| formula | system | method | remark | result |
|---|---|---|---|---|
| (101)-oriented α-cristobalite SiO₂ with a single-silanol surface concentration of 4.9 × 10¹⁴ cm⁻² | Si atom (in C2H7O2Si; bonded to O and 2 C, and to O of the surface) of the adsorbed product of the step O-SiMe2(NMe2)* + H2O2 → O-SiMe2(OOH)* + HNMe2 (earlier: SiMe2(NMe2)2 binds at O-H and loses NMe2 as HNMe2), coverage 0.61 per nm² | r²SCAN ΔSCF on r²SCAN+rVV10 geometries | its lab check passed, but had no case like this; the product may have lower forms | Si 2p3/2 core-level binding energy (CLBE, from the surface's pre-adsorption vacuum level, aligned to one measured peak) 107.26 eV; Si 2p3/2 binding energy shift relative to the substrate peak -1.39 eV; initial-state term of ΔEB(Si 2p3/2) relative to the substrate line -1.27 eV; final-state (screening) contribution to the Si 2p3/2 binding energy shift from the substrate line -0.12 eV |
| Si-terminated bare CoSi₂(111) surface (outermost trilayer Si-Co-Si) | surface Si atom (bonded to 3 Co and 2 Si, and to B of the adsorbate; level with the adsorbate-free surface's top heavy atom) beside reacted B2H6 (split into B2H5 (on Co and Si) and H (on Co)), coverage 0.91 per nm² | r²SCAN ΔSCF on r²SCAN+rVV10 geometries | its lab check passed, but had no case like this; other products may be lower | Si 2p3/2 core-electron binding energy (CEBE) from EF on a scale anchored to one measured line 98.85 eV; Si 2p3/2 binding energy shift relative to the substrate peak -0.54 eV; initial-state term of ΔEB(Si 2p3/2) relative to the substrate line -0.52 eV; final-state (screening) contribution to the Si 2p3/2 binding energy shift from the substrate line -0.02 eV |
| NH₂- and H-passivated Si(100)-2×1 (one of each per dimer, NH₂ lining one side of the row and H the other) | surface Si atom (bonded to H and 2 Si, and to C of the adsorbate; 1.6 Å below the adsorbate-free surface's top heavy atom) beside reacted acetic acid (inserted into a surface Si-Si bond), coverage 0.85 per nm² | PBEsol ΔSCF on r²SCAN+rVV10 geometries | other products may be lower | Si 2p3/2 core-level binding energy (CLBE, from the surface's pre-adsorption vacuum level, aligned to one measured peak) 103.84 eV; Si 2p3/2 binding energy shift relative to the substrate peak 0.45 eV |